rev-vdW-DF2 predicts that In in place of one Mo atom 2.3 Å below the Mo/Si-terminated tetragonal MoSi2(110) surface has a h_In above the clean-surface top atomic plane of -1.78 Å, an off-site relaxation distance of indium of 0.53 Å, a shortest d(In–Si) of 2.73 Å, a shortest d(In–Mo) of 2.87 Å, a Bader net atomic charge Q(In) of 0.39 e and a largest atomic displacement in the host lattice of 0.73 Å.
rev-vdW-DF2 gives a single indium solute atom on a substitutional site 0.7 Å below the (111) surface of molybdenum a h_In above the clean-surface top atomic plane of -0.20 Å, an off-site relaxation distance of indium of 0.53 Å, a shortest d(In–Mo) of 2.79 Å, a Bader net atomic charge Q(In) of -0.16 e and a largest atomic displacement in the host lattice of 0.21 Å.
rev-vdW-DF2 predicts that In in place of one Al atom in the top plane of the Al/Ru-terminated RuAl(110) surface has a h_In above the clean-surface top atomic plane of 0.49 Å, an off-site relaxation distance of indium of 0.49 Å, a shortest d(In–Ru) of 2.71 Å, a shortest d(In–Al) of 3.08 Å, a Bader net atomic charge Q(In) of 0.33 e and a largest atomic displacement in the host lattice of 0.10 Å.
rev-vdW-DF2 predicts that one In-for-Sc substitution 4.8 Å deep in ScSi(010) with Sc termination (axes c < a < b) has a h_In above the clean-surface top atomic plane of -4.60 Å, an off-site relaxation distance of indium of 0.22 Å, a shortest d(In–Si) of 2.72 Å, a Bader net atomic charge Q(In) of 0.20 e and a largest atomic displacement in the host lattice of 0.20 Å.